Computed values

A complex of a Li-for-Al substitution and a Zn-for-Al substitution in wurtzite aluminum nitride (charge 0, spin 3/2, about Cs symmetry, nucleus: Al with 4 N at 1.86 to 1.89 Å, 3.82 Å from the atom with the most spin, mean of 2 alike) was studied in DFT-HSE06, where its ²⁷Al quadrupolar coupling constant equals 2.30 MHz, its electric field gradient asymmetry parameter equals 0.88, its net spin within the atom's Voronoi cell equals -0.001 electrons, its atomic s spin population ρs (PAW sphere) equals -0.003 electrons, its PAW-sphere p spin population of the atom equals -0.005 electrons and its d-orbital spin population in the atom's PAW sphere equals 0.004 electrons.